First-principles data

* Pd₈LiCs₁₅I₁₆Cl₃₂ in C2: HSEsol density 4.24 g/cm³, energy above competing phases 14 meV/atom
* Sc₂GeTe in P4/nmm: r2SCAN density 5.10 g/cm³, energy above competing phases 113 meV/atom, cohesive energy 4.64 eV/atom, states at Fermi level 0.29 per eV per atom
* Cu4SnS4 in Pnma: r2SCAN density 5.06 g/cm³, energy above competing phases 55 meV/atom, cohesive energy 3.74 eV/atom [experiment: density = 4.972 g/cm³ (β, orthorhombic, 298 K, from X-rays)]
* PbICl in Pnma: r2SCAN+rVV10 density 6.79 g/cm³, energy above competing phases -6 meV/atom, cohesive energy 3.06 eV/atom
* V₃Zr₂KO₁₂ in R-3c: r2SCAN density 3.08 g/cm³, energy above competing phases -23 meV/atom, cohesive energy 6.31 eV/atom
* Au₂AgPt₂K in Cmmm: r2SCAN density 12.50 g/cm³, energy above competing phases 152 meV/atom, cohesive energy 3.72 eV/atom, states at Fermi level 0.42 per eV per atom
* Bi₂Tc₁₀Ti₁₂Ba in P4/mmm: r2SCAN density 7.91 g/cm³, energy above competing phases 0 meV/atom, cohesive energy 5.58 eV/atom, states at Fermi level 0.72 per eV per atom
* Sn₁₅AcLaBa₁₅O₄₈ in P1, spin-restricted: B3LYP density 6.95 g/cm³
* IrGd₅Te₄ in I4/m: r2SCAN+rVV10 density 8.40 g/cm³, energy above competing phases 19 meV/atom, cohesive energy 5.37 eV/atom, states at Fermi level 0.35 per eV per atom
* PbSiO4 in I41/amd: r2SCAN density 7.13 g/cm³, energy above competing phases 131 meV/atom, cohesive energy 5.00 eV/atom
* TcBi₁₅O₈Se₁₆ in P4mm: r2SCAN+rVV10 density 8.05 g/cm³, energy above competing phases 81 meV/atom, cohesive energy 3.45 eV/atom
* MoY₆H₆O₆ in R-3: r2SCAN+rVV10 density 4.84 g/cm³, energy above competing phases 155 meV/atom, cohesive energy 5.57 eV/atom